Simulation summary

TiNbSi4 (F222, orthorhombic), (110) surface plane, 6.2-Å-thick slab | PBEsol | mean distance to the nearest neighbour 2.444 Å | distance between the film's outermost nuclei 5.566 Å | shortest distance between two atoms 2.378 Å
graphite (C) (P6_3/mmc, hexagonal), ultrathin sheet, 4-layer slab | rev-vdW-DF2 | mean distance to the nearest neighbour 1.424 Å | height between the outermost atoms 9.947 Å | mean spacing of the layers 3.316 Å